Simulation summary

monoclinic ordered SnS1.5Se0.5 (Cm), under 3 GPa | r2SCAN+D3(BJ) | maximum distance from Se to its first-shell neighbors: 2.668 Å | (V − V0)/V0: -7.573 %
orthorhombic Cd3MgS2Se2 (Amm2), -1.2% (010) biaxial strain | PBEsol | maximum distance from Se to its first-shell neighbors: 2.609 Å | ε⊥ (normal to the (010) plane): 1.248 %
monoclinic ordered SnS1.25Se0.75 (Cm), under 1 GPa | PBE+D3(BJ) | maximum distance from Se to its first-shell neighbors: 2.698 Å | (V − V0)/V0: -3.132 %
monoclinic ordered MoSe1.75Te0.25 (Pm), +4.5% (001) biaxial strain | PBE+D3(BJ) | maximum distance from Se to its first-shell neighbors: 2.568 Å | ε⊥ (normal to the (001) plane): -1.810 %
monoclinic ordered Hf0.75Zr0.25Se2 (P2/m), +1.5% (100) biaxial strain | PBE+D3(BJ) | maximum distance from Se to its first-shell neighbors: 2.696 Å | ε⊥ (normal to the (100) plane): -0.606 %
orthorhombic Cd3SeTe2 (Imm2) | r2SCAN | maximum distance from Se to its first-shell neighbors: 2.695 Å
orthorhombic Cd4SSe2Te (Pmm2), uniaxially strained by +2% along [010] | PBEsol | maximum distance from Se to its first-shell neighbors: 2.652 Å | average strain perpendicular to the loading direction: -0.740 %
monoclinic ordered MoS1.5Se0.5 (P21/m), -1.2% (001) biaxial strain | r2SCAN+D3(BJ) | maximum distance from Se to its first-shell neighbors: 2.514 Å | ε⊥ (normal to the (001) plane): 0.492 %
MgZn2Se3 (Imm2), +4.5% uniaxial strain along [001] | r2SCAN | maximum distance from Se to its first-shell neighbors: 2.583 Å | average strain perpendicular to the loading direction: -1.657 %
monoclinic Cr3Se4 (C2/m), +2% uniaxial strain along [010] | PBE | maximum distance from Se to its first-shell neighbors: 2.670 Å | average strain perpendicular to the loading direction: -0.568 %
orthorhombic Cu2O8SSe (Amm2), -3% (001) biaxial strain | PBEsol | maximum distance from Se to its first-shell neighbors: 1.694 Å | ε⊥ (normal to the (001) plane): 2.761 %
triclinic ordered InSe0.25S0.75 (P1), -0.75% (001) biaxial strain | r2SCAN+D3(BJ) | maximum distance from Se to its first-shell neighbors: 2.685 Å | ε⊥ (normal to the (001) plane): 0.278 %
ZnGa2Se4 (Ama2) | PBEsol | maximum distance from Se to its first-shell neighbors: 2.488 Å
monoclinic MoReS2Se2 (Cm), +1% (100) biaxial strain | PBE+D3(BJ) | maximum distance from Se to its first-shell neighbors: 2.586 Å | ε⊥ (normal to the (100) plane): -0.778 %
orthorhombic Hg2S3SeZn2 (Pmm2), uniaxially strained by -1.6% along [100] | PBE | maximum distance from Se to its first-shell neighbors: 2.669 Å | average strain perpendicular to the loading direction: 0.515 %
monoclinic HfS3Se5Sn3 (Pm), -0.75% (001) biaxial strain | PBE+D3(BJ) | maximum distance from Se to its first-shell neighbors: 2.750 Å | ε⊥ (normal to the (001) plane): 0.594 %
TlGaSeTe (Fmmm), -0.8% uniaxial strain along [100] | PBEsol | maximum distance from Se to its first-shell neighbors: 2.455 Å | average strain perpendicular to the loading direction: 0.225 %
triclinic GeN4OSeSi3 (P1), -0.75% (100) biaxial strain | r2SCAN | maximum distance from Se to its first-shell neighbors: 2.271 Å | ε⊥ (normal to the (100) plane): 0.285 %
orthorhombic In4Se3 (Pnnm) | PBEsol | maximum distance from Se to its first-shell neighbors: 3.116 Å
monoclinic AlGaIn4S3Se3 (Cm), +2% (001) biaxial strain | PBE+D3(BJ) | maximum distance from Se to its first-shell neighbors: 2.694 Å | ε⊥ (normal to the (001) plane): -4.416 %
monoclinic Mo2Se7TeW2 (Cm), -0.75% (100) biaxial strain | r2SCAN+rVV10 | maximum distance from Se to its first-shell neighbors: 2.535 Å | ε⊥ (normal to the (100) plane): 0.375 %
orthorhombic AuCuLa2Se4 (Pma2) | PBEsol | maximum distance from Se to its first-shell neighbors: 2.990 Å
Pd3Nb2Se8 (Pbam), -1.2% biaxial strain in the (010) plane | PBE | maximum distance from Se to its first-shell neighbors: 2.658 Å | ε⊥ (normal to the (010) plane): 0.779 %
monoclinic O3PbSe (P21/m), -1.6% (001) biaxial strain | rVV10 | maximum distance from Se to its first-shell neighbors: 1.749 Å | ε⊥ (normal to the (001) plane): 1.207 %
orthorhombic Cd2O8SSe (Amm2), +1.6% (001) biaxial strain | PBE | maximum distance from Se to its first-shell neighbors: 1.697 Å | ε⊥ (normal to the (001) plane): -1.454 %
orthorhombic ordered SnS0.5Se0.5 (Amm2), -1.5% (001) biaxial strain | rev-vdW-DF2 | maximum distance from Se to its first-shell neighbors: 2.925 Å | ε⊥ (normal to the (001) plane): 0.504 %
Li2H6SeSO10 (P1), +0.8% biaxial strain in the (010) plane | PBEsol | maximum distance from Se to its first-shell neighbors: 1.732 Å | ε⊥ (normal to the (010) plane): -0.344 %
monoclinic Ge5SSeTe3 (Cm), uniaxially strained by +3% along [010] | PBE | maximum distance from Se to its first-shell neighbors: 2.730 Å | average strain perpendicular to the loading direction: -0.907 %
orthorhombic MoNb2Se8W (Pmm2), -0.5% (010) biaxial strain | r2SCAN+D3(BJ) | maximum distance from Se to its first-shell neighbors: 2.599 Å
orthorhombic CuSSeV (Pmm2), -1% (001) biaxial strain | PBEsol | maximum distance from Se to its first-shell neighbors: 2.410 Å | ε⊥ (normal to the (001) plane): 1.518 %
monoclinic LiMnSeTe (Cm), uniaxially strained by +1.5% along [100] | PBEsol | maximum distance from Se to its first-shell neighbors: 2.523 Å | average strain perpendicular to the loading direction: -0.560 %
orthorhombic FeHSe2 (Pnnm), +2.4% (001) biaxial strain | PBEsol | maximum distance from Se to its first-shell neighbors: 1.719 Å | ε⊥ (normal to the (001) plane): -1.590 %